Simulation summary

We ran MS-PBEl on the (0001) facet of hcp elemental barium (P63/mmc, #194) (3.6 Å thick film) and found that its density of states within about 0.2 eV of the Fermi energy is 4.734 states/eV per atom. When indium substituting for tantalum in L21 TaCo2Al (on 1 of 8 sublattice sites) is calculated with GGA-PBEsol, the substitution energy is 0.98 eV. We ran r2SCAN+SOC on cadmium substituting for silver in intermetallic La2AgBi (P4/mmm, #123) (on 1 of 8 sublattice sites) and found that its substitution energy is -0.20 eV. When the (110) facet of intermetallic Ca4Au5In (P4/mmm, #123) (10.1 Å thick film) is calculated with r2SCAN+SOC, the electron work function is 3.07 eV. We ran GGA-PBEsol on Mn3FeCo4 (P4/mmm) and found that its density of states within about 0.4 eV of the Fermi energy is 0.806 states/eV per atom, its spin polarization near EF is 54.35 % and its largest atomic spin magnetic moment is 2.801 Bohr magnetons. We ran GGA-PBEsol on the (001) facet of Ta3Ga2N (tantalum gallium nitride) (P4132, #213) (5.2 Å thick film) and found that its density of states within about 0.2 eV of the Fermi energy is 0.727 states/eV per atom. When lithium substituting for gold (site 2 of 3) in intermetallic La2Au4AgGa3 (C222, #21) (on 1 of 12 sublattice sites) is calculated with r²SCAN, the substitution energy is 0.31 eV. When sulfur substituting for selenium (next to 3 Cr and 1 Mn) in Mn2Cr3AlSe8 (manganese chromium aluminum selenide) (R-3m, #166) (on 1 of 16 sublattice sites) is calculated with r²SCAN, the unit-cell parameter a is 7.532 Å, the c-axis lattice parameter is 18.37 Å, the average nearest-neighbor distance at the 4-coordinate dopant site is 2.455 Å and the ΔV_atom/V_atom is -0.929 %. When sulfur substituting for fluorine in RbCl2F (Cm, #8) (on 1 of 9 sublattice sites) is calculated with r2SCAN0 (remark: doubtful), the computed largest energy gap near the Fermi level is 2.527 eV. When the (101) facet of intermetallic VCr2Mn3 (P4/mmm, #123) (8.0 Å thick film) is calculated with HSE, the electron work function is 3.92 eV. When the (11-20) facet of intermetallic Y4PtZn2Al (R-3m, #166) (12.4 Å thick film) is calculated with GGA-PBEsol, the density of states within about 0.2 eV of the Fermi energy is 0.683 states/eV per atom. When TiNbGe2Si2 (C2) is calculated with r2SCAN+rVV10, the density of states within about 0.2 eV of the Fermi energy is 0.274 states/eV per atom. When a neutral zinc monovacancy in intermetallic Ti6ZnSn (Pm-3, #200) (32-site supercell, all Δμ = 0 relative to the elemental phases) is calculated with GGA-PBEsol, the energy of formation is 3.39 eV. When Ag2ZnSiO4 (Pc) is calculated with HSE, the computed largest energy gap near the Fermi level is 2.239 eV and the computed HOMO-LUMO gap is 2.239 eV. We ran GGA-PBEsol on the (10-10) facet of intermetallic La2RuCo3 (P63/mmc, #194) (8.9 Å thick film) and found that its mean nearest-neighbour distance is 2.551 Å, its distance between the top and bottom atomic planes of the slab is 7.946 Å and its shortest interatomic contact is 2.328 Å. When the (110) facet of Pt5Ge (platinum germanide) (C2/m, #12) (8.9 Å thick film) is calculated with HSE, the density of states within about 0.2 eV of the Fermi energy is 0.551 states/eV per atom.